First-principles data

1. amorphous SiO2 with 4.1 OH per nm², tricarbonyl(cycloheptatriene)molybdenum adsorbed, 1.45 nm² cell: HSE06-D3(BJ)//r2SCAN+rVV10 (remark: not checked against measurements; one patch of a glass that a learned potential made; the slab has a lower form) molecular adsorption energy (negative if bound) -1.27 eV
2. Ti segregant at the N-terminated Rh(111)/TiN(111) coincidence interface, one solute atom per 1.00 nm², with TiN strained -0.4% and -0.4% to fit a 16:13 surface-cell match at 13.9° rotation: DFT-r2SCAN (remark: not checked against measurements; an idealized interface, with no sites tried inside the TiN) min E_seg vs. substitutional solute in bulk Rh (E_seg < 0: segregation favored) -1.24 eV
3. *CH₃CHCH₂ → *CH₂CHCH₂ + *H on theta-CuAl₂(001) (Al-terminated): rev-vdW-DF2 (remark: this method missed its lab check) barrier height from the adsorbed reactant to the transition state 1.29 eV, saddle-point energy with respect to the gaseous reactant 0.20 eV
4. cubic Al [#225], Hf substituting for Al at the (111) coherent twin boundary, vs. its position in the bulk host: PBEsol on rescaled r2SCAN geometries (VASP) (remark: not checked against measurements; the reference site may not be converged) site energy at 0.0 Å from the fault center (hexagonal stacking) -0.046 eV, E_seg (cubic stacking, 2.3 Å from the fault midplane) 0.027 eV
5. low-density amorphous structure of InGaZnO₄ at 5.53 grams per cubic centimetre, H atom (neighbours Ga at 1.63 Å (which has 3 O), Zn at 1.78 Å (3 O); nearest O at 2.67 and 2.77 Å) at an O vacancy holding two H (charge 0; as two H on metals; the missing O was bonded to 2 In, 1 Ga and 1 Zn; nearest metals Ga at 1.7 Å, Zn at 2.1 Å, In at 2.5 Å, In at 2.8 Å and Ga at 2.9 Å): HSE06 on r2SCAN geometries (remark: such values missed their lab check, which had only other elements; a learned potential made the glass) electric quadrupole coupling constant C_Q of the ²H nucleus 0.088 MHz, asymmetry parameter of the nuclear quadrupole interaction 0.09
6. amorphous InGaO_x (In/Ga = 2/1), In atom (neighbours O at 2.12, 2.12, 2.16, 2.24, 2.27 and 2.38 Å; nearest metal In at 3.18 Å; 6.56 Å from the defect) at an O vacancy holding one H (charge 0; as H on metal; the missing O was bonded to 2 In and 1 Ga; nearest metals Ga at 1.9 Å, In at 2.2 Å, In at 2.3 Å, In at 3.4 Å and In at 3.5 Å): HSE06 on r2SCAN geometries (remark: a learned potential made the glass; this form is never the stable one in HSE06) spin-up minus spin-down s-electron count in the atomic PAW sphere 0.002 electrons, spin-up minus spin-down p occupancy of the atom's PAW sphere 0.001 electrons, net spin of d character in the atom's projector augmented-wave sphere 0.001 electrons
7. isolated Sn atom on unsupported graphene with a carbon divacancy: RPBE on r2SCAN+rVV10 geometries (remark: the same calculation in r2SCAN+rVV10 missed its lab check) −ΔE_ads at the most stable site, relative to the free atom 2.27 eV, ΔE_min (ref. adatom on pristine sheet) -2.29 eV
8. anatase TiO₂, nitrogen interstitial: DD-RSH-CAM (remark: a lower state may be missing; this method missed its lab check) (3+/2+) thermodynamic transition level above the valence band edge 2.98 eV, (3+/2+) thermodynamic transition level below the conduction band edge 1.68 eV
9. hydrogenated amorphous silicon carbonitride (SiCN:H) with 39% H (modelled as Si36N22C28H54), reaction Si-C + NH3 → Si-NH2 + H-C of one molecule with one Si-C bond, at one 1.9 Å bond picked as typical, with the attacked Si bonded to 1 N and 3 C, and the leaving C to 1 H and 3 Si at angles of 104°, 110° and 121° to the bond: PBE0-D3(BJ) on r2SCAN+rVV10 geometries (remark: barely checked against measurements; the glass is a bond-switching model; probably about 0.2 eV too low, to judge by coupled cluster on molecules) energy of the activated complex relative to the free gas and the bare glass 2.71 eV, ΔE‡ relative to the molecule's lowest minimum beside the bond 2.64 eV
10. alpha-Al₂O₃, pair made of a silicon-for-aluminum substitution and a vacant oxygen site, charge -2, spin 1/2, about C1 symmetry, nucleus: O with 3 Al at 1.78 to 1.85 Å, 2.37 Å from the atom with the most spin: DD-PBE0 on HSE06 geometries (remark: the sign means little, as η is near 1) e²qQ/h for ¹⁷O -2.30 MHz
11. monoclinic HfO₂, tungsten interstitial, charge +1, spin 1/2, about C1 symmetry, nucleus: W with 6 O at 2.09 to 2.21 Å and 4 Hf at 2.59 to 2.84 Å, part of the defect and with the most spin: DD-PBE0 on HSE06 geometries spin density integrated over the atom's Voronoi cell 0.688 electrons
12. gas-phase dissociation HfCpH2 → HfH2 + Cp: B2GP-PLYP-D3(BJ)//ωB97X-D3(BJ) (remark: not checked against measurements) D_0 4.98 eV
13. amorphous indium gallium zinc oxide with an atomic ratio of In:Ga:Zn = 3:1:1, In atom (bonded to 5 O; 3.35 Å from the defect) at interstitial H (charge +1; as a hydroxyl; nearest metals In at 2.6 Å, In at 2.7 Å, Zn at 2.9 Å, In at 2.9 Å and In at 3.1 Å): HSE06 on r2SCAN geometries (remark: such values missed their lab check, which had only other elements; a learned potential made the glass) quadrupole coupling constant C_Q of ¹¹⁵In -337 MHz
14. w-AlN:(Mg,O) with Mg substituting 8.33% of cations and O substituting 8.33% of anions, fully relaxed, single Al₄₄Mg₄N₄₄O₄ SQS, single domain: DFT-r2SCAN (remark: not checked against measurements) e33 1.55 C/m2, e31 -0.61 C/m2, e15 -0.31 C/m2, e31,f -1.08 C/m2
15. W(CO)₆ adsorbed on an isolated graphene sheet, coverage 0.77 × 10¹⁴ cm⁻², molecular state: rev-vdW-DF2//r2SCAN+rVV10 (remark: not checked against measurements) binding energy to the surface (negative if bound) -0.36 eV
16. reaction TiCpNCl* → TiCpN* + Cl* on N/Ti-terminated TiN(100): harmonic transition-state theory on RPBE//rev-vdW-DF2 log10 k_fwd (s⁻¹) at 200 °C 1.9, log10 k_fwd (s⁻¹) at 300 °C 3.9, log10 k_fwd (s⁻¹) at 400 °C 5.3, log10 of the reverse rate coefficient in s⁻¹ per surface site at 300 °C, for unit coverages of the reacting species 8.7
17. gas-phase reaction HfF(OMe)3 → Hf(OMe)3 + F: a collision-limit estimate on ωB97M-V//PBE0-D3(BJ) (remark: not checked against measurements) common logarithm of an upper bound on the high-pressure-limit rate constant in s⁻¹ at 200 °C -54.3, common logarithm of an upper bound on the high-pressure-limit rate constant in s⁻¹ at 300 °C -41.4, common logarithm of an upper bound on the high-pressure-limit rate constant in s⁻¹ at 400 °C -32.4
18. second intermediate in the aqueous cleavage of the Zr-N bond of Zr(OH)3-NH2 (a cluster model of the oxidised surface of a nitride of Zr) by HF2⁻, 3 further explicit waters, etchant at 1 mol/L, a path on which the metal first binds the new group; at this point: with the bond whole and a new group other than water on the metal: B3LYP-D4/C-PCM length of the Zr–N bond to the leaving group 2.422 Å
19. SiC surface species on an Al₃Ta(110) slab with aluminum termination: rev-vdW-DF2 nearest surface Al distance from adsorbate C 1.94 Å, nearest surface Ta distance from adsorbate C 2.35 Å, nearest surface Al distance from adsorbate Si 2.54 Å, nearest surface Ta distance from adsorbate Si 2.89 Å, C–Si bond length in the adsorbate 1.83 Å
20. excess Ru atom in non-crystalline HfAl₂O₅, in charge state -1, EF = (E_VBM + E_CBM)/2, averaged over the most favourable site per cell: DD-PBE0 on r2SCAN geometries (remark: not checked against measurements; a learned potential made the glass; the glass settled further in some cells) incorporation energy relative to an isolated Ru atom -0.37 eV
21. β-Si3N4(0001) with 6.0 NH2 and 6.0 NH per nm², etch step (*N)SiF3 + MeOH(g) → *NH + SiF3(OCH3)(g) (MeOH breaking the last Si-N back bond; once the site has reacted with 2 HF; the site also has a dative bond), 1.50 nm² cell: HSE06-D3(BJ)//r2SCAN+rVV10 with a CCSD(T) cluster correction (remark: not checked against measurements; the reference surface relaxed to a lower form) energy change on adsorption of the intact reactant (negative if bound) -0.55 eV, E(separated products) − E(separated reactants) -0.31 eV, E(adsorbed products) − E(separated reactants) -1.04 eV, desorption energy E_des of the volatile product 0.73 eV
22. one Ir atom on free-standing monolayer 1H-NbS2 with one S vacancy in the upper face: r2SCAN+rVV10 on rev-vdW-DF2 geometries (remark: not checked against measurements; from below, a trap on the path costs more to leave; noisy, as this method makes the sheet falsely magnetic) penetration barrier from above, relative to the landing site 2.02 eV, out-of-plane diffusion barrier across the sheet from the bottom side, from the landing site 1.17 eV
23. surface step CH₃CH(C)NCHC* + O* → CH₃C(C)NCHC* + OH* on the (111) face of nickel: harmonic transition-state theory on RPBE//rev-vdW-DF2 log10(kf/s⁻¹) at 200 °C, per site at unit coverages 3.9, log10(kf/s⁻¹) at 300 °C, per site at unit coverages 5.5, log10(kf/s⁻¹) at 400 °C, per site at unit coverages 6.7, log10 of the reverse rate coefficient in s⁻¹ per surface site at 300 °C, for unit coverages of the reacting species 1.7
24. bond cleavage in SiH₂Cl₂* giving SiH₂Cl* + Cl* on Si-terminated C54-TiSi₂(111) after preadsorption of 17.6 Ti atoms nm⁻², surface cell area 1.36 nm²: optB88-vdW//rev-vdW-DF2 (remark: the same calculation in rev-vdW-DF2 missed its lab check on clean surfaces' barriers; the program warned about an electronic state; no saddle, as the path falls straight to the products; a reactant or product has no intact minimum; further bonds break past the saddle) maximum energy along the proposed reaction path, relative to the gas-phase reactant -0.64 eV
25. amorphous indium gallium zinc oxide with an atomic ratio of In:Ga:Zn = 4:2:3, O atom (bonded to 1 In, 1 Ga and 1 Zn; 2.50 Å from the defect) at an O vacancy holding two H (charge 0; as two H on metals; the missing O was bonded to 3 In; nearest metals In at 2.0 Å, In at 2.2 Å, In at 2.3 Å, Ga at 3.0 Å and Zn at 3.1 Å): LAK on r2SCAN geometries (remark: such values missed their lab check; a learned potential made the glass) nuclear quadrupole coupling constant C_Q of ¹⁷O 4.75 MHz
26. AlOF (amorphous), reaction AlH3* → Al vacancy + AlH3(g) at a top Al atom (originally bonded to 4 F and 2 O), rebuilt surface structure, A_cell = 1.39 nm²: RPBE//r2SCAN+rVV10 (remark: not checked against measurements; a state may be metastable; one site of one small amorphous model) desorption energy (E_des) of the etch product 1.47 eV
27. Ru(0001), with a quarter layer of O in hcp hollows (2×2), full inhibitor layer of aniline (bound by aniline → C6H6N* + ½ H2), 1.76 nm² cell, 4.0 molecules per nm²: rev-vdW-DF2//r2SCAN+rVV10 (remark: r2SCAN+rVV10 missed its lab check on layers' densities and losses) mean ΔEr per molecule -0.98 eV, reaction energy of putting back the most weakly held molecule -0.92 eV
28. boron carbide (B₁₃C₂), r2SCAN lattice parameters and atomic positions: LAK + Boltzmann transport with a constant relaxation time (remark: the same calculation in r2SCAN missed its lab check on Hall coefficients for a constant mean free path) normal Hall coefficient at 295 K (low field along a, negative for n-type conduction) 0.884 ×10⁻¹⁰ m³/C, initial slope dρ_H/dB of the ordinary Hall resistivity at 295 K for B ∥ c (negative if electron-like) 0.401 ×10⁻¹⁰ m³/C, orientationally averaged weak-field ordinary Hall coefficient at 295 K 0.723 ×10⁻¹⁰ m³/C
29. aqueous cleavage of the Si-F bond of Si(OSiH3)3-F (a cluster model of fluorinated SiO2) by water, associative pathway in pure water, 3 extra explicit H2O: ωB97M-V/SMD//B3LYP-D4 (remark: this method missed its lab check) Gibbs energy of the fourth transition state relative to the separated reactants (Si-F breaks and 2 H transfers, 25 °C) 66.2 kJ/mol, Gibbs energy ΔG of the post-reactive complex relative to the reactants at infinite separation (25 °C) 35.7 kJ/mol
30. anatase TiO₂ co-doped with 1 Zn substituting for Ti and 2 interstitial H per 8 formula units, energetically most favorable arrangement found, stress-free cell (P1), referred to ideal anatase axes with a ≤ b, mechanically clamped single-domain response at 0 K: r2SCAN+rVV10 with PBEsol's Born charges and ε∞ (remark: this method missed its lab check; the cell is polar, so this may be a frozen ferroelectric's response) average static dielectric constant 55.2, static dielectric constant along a 75.1, static permittivity εb 67.2, static dielectric constant along c 23.4
31. Si_S defect in a free-standing 2H-WS₂ monolayer: dielectric-dependent range-separated hybrid r2SCAN favoured charge state q for EF in the middle of the gap -1 e, most positive stable charge state 1 e, minimum stable defect charge q_min -1 e
32. the reaction 1/2 [RhCl(PF3)2]2(g) + 1/3 NH3(g) → Rh(s) + 2 PF3(g) + 1/6 N2(g) + HCl(g): ωB97M(2) with measured sublimation enthalpies (remark: the same calculation in ωB97M-V missed its lab check) enthalpy change of the reaction at 298 K 1.25 eV